crystal	system	method	remark	result
amorphous Ga-Zn oxide (Ga:Zn = 5:1)	O atom (bonded to 2 Ga and 1 Zn; 2.97 Å from the defect) at interstitial H (charge -1; as H on metal; nearest metals Ga at 1.6 Å, Zn at 2.2 Å, Zn at 2.8 Å, Ga at 2.9 Å and Ga at 3.0 Å)	r2SCAN	not checked against measurements; a learned potential made the glass; usually not the lowest form at this charge; without the cell's charged background, about 0.2 eV higher per unit of positive charge; with the core hole its sign may differ	initial-state O 1s core-level shift (CLS) from the mean O binding energy in the defect-free film -0.13 eV; O 1s BE shift (initial state only, same atom, defective minus pristine) 0.14 eV
amorphous 1:3:6 indium-gallium-zinc oxide	O atom (bonded to 1 In, 1 Ga and 1 Zn; 3.19 Å from the defect) at an O vacancy holding one H (charge -1; as H on metal; the missing O was bonded to 1 Ga and 3 Zn; nearest metals Zn at 1.5 Å, Ga at 1.7 Å, Zn at 2.0 Å, Zn at 2.3 Å and Ga at 3.5 Å)	r2SCAN	not checked against measurements; a learned potential made the glass; metals trap two of the electrons, and in HSE06 such forms are almost never as stable as charge +1; without the cell's charged background, about 0.2 eV higher per unit of positive charge; with the core hole its sign may differ	initial-state O 1s core-level shift (CLS) from the mean O binding energy in the defect-free film -0.73 eV; O 1s BE shift (initial state only, same atom, defective minus pristine) -0.41 eV
low-density amorphous structure of InGaZnO4 at 5.53 grams per cubic centimetre	O atom (bonded to 2 In and 1 Ga; 3.04 Å from the defect) at an O vacancy with one H 2.2 Å away (charge -1; as H on metal; the missing O was bonded to 2 In and 1 Ga; the metals nearest to the vacant site are In at 1.4 Å, In at 1.9 Å, Ga at 2.9 Å, Zn at 3.0 Å and Ga at 3.1 Å)	r2SCAN	not checked against measurements; a learned potential made the glass; it may ionize in a larger cell; metals trap two of the electrons, and in HSE06 such forms are almost never as stable as charge +1; without the cell's charged background, about 0.2 eV higher per unit of positive charge; with the core hole its sign may differ	initial-state O 1s core-level shift (CLS) from the mean O binding energy in the defect-free film -0.37 eV; O 1s BE shift (initial state only, same atom, defective minus pristine) 0.01 eV
amorphous ternary oxide containing indium and gallium in a mole ratio of 1 to 5	O atom (bonded to 2 In and 2 Ga; to 2 In and 1 Ga without the defect; 3.12 Å from the defect) at interstitial H (charge -1; as a hydroxyl; nearest metals Ga at 2.3 Å, Ga at 2.6 Å, In at 2.7 Å, Ga at 2.8 Å and Ga at 3.1 Å)	r2SCAN	not checked against measurements; a learned potential made the glass; metals trap two of the electrons, and in HSE06 such forms are almost never as stable as charge +1; without the cell's charged background, about 0.2 eV higher per unit of positive charge; with the core hole its sign may differ	initial-state O 1s core-level shift (CLS) from the mean O binding energy in the defect-free film -0.39 eV; O 1s BE shift (initial state only, same atom, defective minus pristine) -0.56 eV
amorphous ternary oxide containing indium and zinc in a mole ratio of 1 to 5	O atom (bonded to 1 In and 3 Zn; 3.74 Å from the defect) at interstitial H (charge +1; as a hydroxyl; nearest metals Zn at 2.2 Å, Zn at 2.4 Å, Zn at 2.5 Å, Zn at 2.6 Å and Zn at 3.0 Å)	r2SCAN	not checked against measurements; a learned potential made the glass; includes a lasting rearrangement of the glass; without the cell's charged background, about 0.2 eV higher per unit of positive charge; with the core hole its sign may differ	initial-state O 1s core-level shift (CLS) from the mean O binding energy in the defect-free film 0.23 eV; O 1s BE shift (initial state only, same atom, defective minus pristine) 0.17 eV
amorphous In-Ga-Zn oxide (In:Ga:Zn = 3:1:2)	O vacancy holding two H (charge +2)	r2SCAN	not checked against measurements; a learned potential made the glass; without the cell's charged background, about 0.2 eV higher per unit of positive charge; with the core hole its sign may differ; some sites include a lasting rearrangement of the glass	mean of 7 per-site averages of the initial-state O 1s XPS binding energy shift for non-hydroxyl oxygen within 4 Å of the defect, with respect to the same atoms in its absence 0.13 eV; initial-state O 1s BE shift (avg. over non-OH O within 4 Å of the defect vs. same atoms without it, min. of 7 sites) -0.05 eV; initial-state O 1s core-level shift (CLS) in binding energy, averaged over non-OH O within a 4 Å radius of the defect versus the same atoms in the pristine host, highest among 7 defect sites 0.19 eV
am-In2O3	O atom (bonded to 3 In; 3.28 Å from the defect) at interstitial H (charge +1; as a hydroxyl; nearest metals In at 2.6 Å, In at 2.7 Å, In at 2.7 Å, In at 2.9 Å and In at 2.9 Å)	r2SCAN	not checked against measurements; a learned potential made the glass; without the cell's charged background, about 0.2 eV higher per unit of positive charge; with the core hole its sign may differ	initial-state O 1s core-level shift (CLS) from the mean O binding energy in the defect-free film -0.29 eV; O 1s BE shift (initial state only, same atom, defective minus pristine) 0.06 eV
amorphous 10:1:1 indium-gallium-zinc oxide	O atom (bonded to 4 In; 3.97 Å from the defect) at interstitial H (charge +1; as a hydroxyl; nearest metals In at 2.8 Å, In at 2.9 Å, In at 2.9 Å, In at 3.0 Å and In at 3.0 Å)	r2SCAN	not checked against measurements; a learned potential made the glass; includes a lasting rearrangement of the glass; without the cell's charged background, about 0.2 eV higher per unit of positive charge; with the core hole its sign may differ	initial-state O 1s core-level shift (CLS) from the mean O binding energy in the defect-free film 0.27 eV; O 1s BE shift (initial state only, same atom, defective minus pristine) 0.03 eV